r2SCAN+rVV10 predicts that the face-centered cubic Al(110)/monoclinic GeS2(001) interface (remark: this method failed a lab check: work of separation) has a work of separation (WoS) of 0.469 J m-2.

r2SCAN+rVV10 gives the orthorhombic Nb5B6(010)/tetragonal LuVO4(110) interface (remark: this method failed a lab check: work of separation) a work of separation (WoS) of 2.42 J m-2.

r2SCAN+rVV10 predicts that Cu(111)/β-gallia-type Ga2O3(010) (remark: this method failed a lab check: a work of adhesion's change between two substrates) has an interfacial cleavage energy of 1.65 J m-2, a work of adhesion (capped at twice the metal surface energy) of 1.65 J m-2 and a wetting angle of 96.2 degrees.

r2SCAN+rVV10 gives the tetragonal Ba2ZrO4(001)/cubic GaAs(100) interface, coincidence cell 2 a work of separation (WoS) of 1.05 J m-2, a minimum distance across the interface d_min of 1.92 Å and a dipole-induced potential shift at the interface of -3.46 eV.

r2SCAN+rVV10 predicts that the tetragonal NbAs(101)/orthorhombic SrGa2Te4(110) interface, coincidence cell 2 (remark: this method failed a lab check: work of separation) has a work of separation (WoS) of 1.59 J m-2.

r2SCAN+rVV10 predicts that I4/mmm WSi2(001) on P4/mmm MnIr(112) has a work of separation (WoS) of 4.52 J m-2, a minimum distance across the interface d_min of 2.23 Å and a contact potential of 0.288 eV.

r2SCAN+rVV10 predicts that the trigonal CaZn2P2(10-11)/cubic Xe(111) interface has a work of separation (WoS) of 0.196 J m-2, a minimum distance across the interface d_min of 3.59 Å and a dipole-induced potential shift at the interface of 0.383 eV.

r2SCAN+rVV10 predicts that the rhombohedral Zr3O(0001)/rhombohedral GeSb2Te4(0001) interface (remark: this method failed a lab check: work of separation) has a work of separation (WoS) of 2.23 J m-2.